{"formula": "the gas-phase dissociation Mn(SiH3)(CO)4 → Mn(CO)4 + SiH3", "xc": "B2GP-PLYP-D3(BJ)//ωB97X-D3(BJ)", "remark": "not checked against measurements; a ground state's spin is unsure; spin-contaminated", "0 K bond dissociation energy [eV]": 3.03}
{"formula": "amorphous In-Ga-O with In:Ga = 3:1", "case": "O atom (bonded to 1 In and 2 Ga at 1.92 to 2.13 Å), melt-quench model no. 7, without defects", "xc": "DFT (r2SCAN)", "remark": "such values missed their lab check; a learned potential made the glass", "¹⁷O quadrupole coupling constant (C_Q) [MHz]": 2.70, "EFG asymmetry parameter η": 0.25}
{"formula": "SiCl3OCH(CH2N(CH3)2)(CH3)* → SiCl2OCH(CH2N(CH3)2)(CH3)* + Cl* over NiSi(010), Ni/Si termination, axes b < a < c", "xc": "harmonic transition-state theory on RPBE//rev-vdW-DF2", "remark": "the surface itself rearranges; it probably has a faster way to split; may include a sideways shift of the top layer, which this method favours; DFT didn't follow the whole path", "log10 of the forward rate constant in s⁻¹ at 200 °C": 1.3, "log10 of the forward rate constant in s⁻¹ at 300 °C": 3.3, "log10 of the forward rate constant in s⁻¹ at 400 °C": 4.6, "lg(k_rev/s⁻¹) at 300 °C, site-normalised, unit coverages": -3.4}
{"formula": "(La, F)-codoped Pbcn Hf0.5Zr0.5O2 with 3.12% of the cations replaced by La and 1.56% of the anions by F", "case": "fully relaxed, single Zr16Hf15LaO63F SQS", "xc": "DFT (r2SCAN)", "remark": "not checked against measurements", "smallest of the three pseudocubic lattice parameters [Å]": 4.977, "pseudocubic lattice parameter b_pc, with a_pc ≤ b_pc ≤ c_pc [Å]": 5.241, "longest cell edge in the pseudocubic setting [Å]": 5.741}
{"formula": "a Si dangling bond (backed by three Si) near the interface of HfO2 on Si(001)", "case": "0.6 Å into the Si from interface 1, the upper (001) face of Si against HfO2, total charge 0, reaction: Si-H + H′2 → Si-H′ + HH′", "xc": "r²SCAN+rVV10", "remark": "one path at one site in one model; an end point may not be fully relaxed; the same calculation in HSE06 missed its lab check", "energy change of the reaction (products minus reactants) [eV]": 0.11}
{"formula": "the reaction Rh(C2H4)2* → Rh(C2H4)* + C2H4* on Rh(100)", "xc": "harmonic transition-state theory on optB88-vdW//rev-vdW-DF2", "remark": "the same calculation in rev-vdW-DF2 missed its lab check on barriers", "log10 of the forward rate constant in s⁻¹ at 200 °C": 11.0, "log10 of the forward rate constant in s⁻¹ at 300 °C": 11.4, "log10 of the forward rate constant in s⁻¹ at 400 °C": 11.7, "lg(k_rev/s⁻¹) at 300 °C, site-normalised, unit coverages": 10.5}
{"formula": "surface reaction cyclo[CH2CH2CH2CH2CH2CH2]* → cyclo[CH2CH2CH2CH2CH2CH]* + H* over the Si-terminated (021) facet of C49-phase TiSi2 (axes a < c < b)", "xc": "optB88-vdW//rev-vdW-DF2", "remark": "the same calculation in rev-vdW-DF2 missed its lab check", "forward activation barrier from the adsorbed reactant [eV]": 1.49, "E_TS − E(gas-phase reactant) [eV]": 0.98}
{"formula": "zinc-blende ZnS", "case": "Ge dopant on a Zn site, total magnetic moment 0 μB for q = +2 and 1 μB for q = +1", "xc": "HISS", "remark": "such values missed their lab check", "full width at half maximum of the emission band at 0 K for electron capture at charge +2 [eV]": 0.41, "photoluminescence linewidth at 0 K for recombination of a valence-band hole with the defect in charge state +1 [eV]": 0.39}
{"formula": "transition state of the gas-phase reaction Al(CH3CH(CH3)O)(CH3)2 + SiF(OSiH3)3 → Al(CH3CH(CH3)O)(CH3)F + Si(CH3)(OSiH3)3", "case": "singlet path; second reactant: a molecular model of a fluoride; surface modeled: silica", "xc": "ωB97X-D3(BJ)", "d(Si–C) of the forming bond [Å]": 2.21, "Mayer bond order of the developing silicon–carbon bond": 0.58}
{"formula": "gallium-doped ZnTe (F-43m) with a dopant concentration of 5.6×10²⁰ atoms/cm³ (3.12% of the zinc replaced)", "case": "neutral dopants in a periodic supercell, lattice constants fixed at the undoped r2SCAN+rVV10 values, without SOC", "xc": "LAK on r²SCAN geometries", "remark": "not checked against measurements; the conduction band edge is ill-defined", "shift upon doping of the lowest component of the split minority-spin CBM [eV]": -0.313, "spectral weight w of the lowest-lying sublevel of the minority-spin conduction-band edge [%]": 31, "change in energy with doping of the next-to-lowest level split from the bottom of the conduction band, for minority spin [eV]": 0.054, "spectral weight of the second-lowest-energy component of the split conduction band minimum in the minority-spin channel [%]": 66}
{"formula": "aqueous Si-Ge scission with HF2⁻ as the etching species (SiF3-Ge(SiH3)3 cluster for SiGe)", "case": "plus 3 explicit H2O, etchant conc. 1 M, proceeding associatively", "xc": "LC-ωPBE-D3(BJ)/SMD//B3LYP-D4", "remark": "this method missed its lab check; the vibrations don't confirm a saddle; ωB97M-V's barriers for Ge and SiGe are far above those from measured etch rates", "overall free-energy barrier ΔG‡ (25 °C, largest climb from the reactants or any earlier minimum) [kJ/mol]": 37.0, "log10 of the pseudo-first-order Eyring rate constant per bond in s⁻¹ at 25 °C and 1 mol/L etchant": 6.3}
{"formula": "β-Ga2O3 (space group C2/m) doped with 1.6×10²¹ cm⁻³ Ta (4.17% substitution on the Ga sublattice)", "case": "dopants: neutral and periodic, site neighbors: 6 O, lattice: undoped r2SCAN, site symmetry: m, SOC: off", "xc": "HSE06 on r²SCAN geometries", "remark": "this method missed its lab check", "a-axis optical mass m*_opt (undoped host, rigid bands, same electron concentration) [m₀]": 0.482, "rigid-band optical effective mass of the undoped host along the b axis at the same electron density [m₀]": 0.460, "optical mass m*_opt normal to the ab plane (undoped host, rigid bands, same electron concentration) [m₀]": 0.457}